RbCuS (I4/mmm), initial space group I-4m2 / HSE06 hybrid DFT / calculated energy band gap 2.63 eV
Sr3NbSn2O9 (P-3m1) / PBEsol+DMFT / calculated energy band gap 0.34 eV
Ga4Pb (I4/m) / HSE06 hybrid DFT / calculated energy band gap 0.00 eV
YPd6Al (P4/mmm) / HSE12s / calculated energy band gap 0.00 eV
RbBaF3 (R3c) / HSE06 hybrid DFT / calculated energy band gap 7.57 eV
ZrBiSe (Immm) / r²SCAN+SOC / calculated energy band gap 0.00 eV
YSc2AlN4 (Pmmm) / HSE06 hybrid DFT / calculated energy band gap 1.24 eV
Zn3In3AsP2Te3 (Cm) / vdW-DF2 / calculated energy band gap 0.00 eV
Sc3ZnAl2 (P4/mmm) / HSEsol / calculated energy band gap 0.00 eV
Li2TaNbO6 (P1) / r2SCAN meta-GGA / calculated energy band gap 4.27 eV
Li4SnSiS6 (Cm) / r2SCAN meta-GGA / calculated energy band gap 2.77 eV
AlSb (aluminium antimonide) (P4_2/mnm), uniaxial strain ε = -0.5% along [110] / SCAN+rVV10 / calculated energy band gap 0.92 eV [experimental value: unstrained AlSb (zincblende, F-43m): band gap 1.6 eV (0 K)]
FeRhCoSi (F-43m) / r²SCAN+rVV10 / calculated energy band gap 0.00 eV
Co4Ni4AsP3 (I4mm) / HSE06 hybrid DFT / calculated energy band gap 0.00 eV
Li6S2Se (I4/mmm), +0.75% biaxial strain in the (001) plane / optB88-vdW / calculated energy band gap 3.24 eV
KNa2TlBr4 (P2/m) / HSE06 hybrid DFT / calculated energy band gap 4.33 eV